1. MgMnPt₂ (Pmmm, orthorhombic): DFT-LDA density of states within about 0.4 eV of the Fermi level 0.414 states/eV per atom, largest spin moment on one atom 3.749 μB
2. TaWPd₆ (Cmmm, orthorhombic): GGA-PBEsol density of states within about 0.4 eV of the Fermi level 0.498 states/eV per atom, shear modulus (Hill average) 105.8 GPa, Young's modulus (Hill average) 278.3 GPa, highest zone-centre vibration of the computed cell 240.8 cm⁻¹, energy of mixing from TaPd3 and WPd3 in the I4/mmm structure -5.728 meV/atom, Poisson's ratio (Hill average) 0.315